DFT results

Rh (fcc) sigma-9 (114)[1-10] symmetric tilt boundary containing Cu, solute coverage of one atom per 1.23 nm² by r²SCAN (remark: not checked against measurements; the host has moments that may be an artifact; the fracture surfaces are metastable) => E_seg^FS (substitutional site in bulk Rh → most stable site on either fracture surface, negative = bound) -0.64 eV